Mg2Pd5Te [Pbam]; r²SCAN; mean Bader atomic volume of magnesium: 5.6 Å^3; mean Bader atomic volume of palladium: 19.5 Å^3; mean Bader atomic volume of tellurium: 21.0 Å^3
TiCo2Zn [Fm-3m]; r²SCAN; mean Bader atomic volume of titanium: 9.3 Å^3; mean Bader atomic volume of cobalt: 13.7 Å^3; mean Bader atomic volume of zinc: 12.1 Å^3
W3MoSe4S4 [P3m1]; r2SCAN+rVV10; mean Bader atomic volume of tungsten: 13.3 Å^3; mean Bader atomic volume of molybdenum: 13.4 Å^3; mean Bader atomic volume of selenium: 23.2 Å^3; mean Bader atomic volume of sulfur: 21.5 Å^3
Li4PdHfO6 [C2]; r²SCAN; mean Bader atomic volume of lithium: 3.0 Å^3; mean Bader atomic volume of palladium: 10.8 Å^3; mean Bader atomic volume of hafnium: 9.7 Å^3; mean Bader atomic volume of oxygen: 13.6 Å^3
LuPd3 [Pm-3m]; r²SCAN; mean Bader atomic volume of lutetium: 12.8 Å^3; mean Bader atomic volume of palladium: 17.9 Å^3
LiRhGa5 [P4/mmm]; r²SCAN; mean Bader atomic volume of lithium: 3.4 Å^3; mean Bader atomic volume of rhodium: 20.1 Å^3; mean Bader atomic volume of gallium: 17.9 Å^3
Mg3NiCu2 [Cmmm]; r²SCAN; mean Bader atomic volume of magnesium: 5.7 Å^3; mean Bader atomic volume of nickel: 24.2 Å^3; mean Bader atomic volume of copper: 23.4 Å^3
Ag2HPO4 [P3112]; r²SCAN; mean Bader atomic volume of silver: 19.2 Å^3; mean Bader atomic volume of hydrogen: 1.1 Å^3; mean Bader atomic volume of phosphorus: 2.9 Å^3; mean Bader atomic volume of oxygen: 14.3 Å^3
La2Cu3AgGe4 [P-4m2]; r²SCAN; mean Bader atomic volume of lanthanum: 21.8 Å^3; mean Bader atomic volume of copper: 15.1 Å^3; mean Bader atomic volume of silver: 19.4 Å^3; mean Bader atomic volume of germanium: 20.0 Å^3
In2NpBr4F2 [C2/m]; r2SCAN+rVV10; mean Bader atomic volume of indium: 30.5 Å^3; mean Bader atomic volume of neptunium: 18.5 Å^3; mean Bader atomic volume of bromine: 35.5 Å^3; mean Bader atomic volume of fluorine: 16.4 Å^3
LaCuPO [P4/nmm]; r²SCAN; mean Bader atomic volume of lanthanum: 19.2 Å^3; mean Bader atomic volume of copper: 12.9 Å^3; mean Bader atomic volume of phosphorus: 23.0 Å^3; mean Bader atomic volume of oxygen: 13.1 Å^3
FeGeAsO [P4/nmm]; r2SCAN+rVV10; mean Bader atomic volume of iron: 13.8 Å^3; mean Bader atomic volume of germanium: 19.0 Å^3; mean Bader atomic volume of arsenic: 27.4 Å^3; mean Bader atomic volume of oxygen: 15.2 Å^3